Formula	Space group	Functional	Density of electronic states g(E) within roughly 0.2 eV on either side of the Fermi level [states/eV per atom]	Mean magnitude of the group velocity on the Fermi surface [10⁵ m/s]	Voigt–Reuss–Hill shear modulus [GPa]	Polycrystalline Young's modulus (Hill) [GPa]	Elastic stiffness coefficient c11 [GPa]	Elastic stiffness coefficient c12 [GPa]
HfAuCuAl	F4̄3m	HSE	0.273	8.475	36.21	100.3	172.4	132.7
SrAu	R3̄m	HSE	0.476	6.555	8.71	23.34	59.70	41.28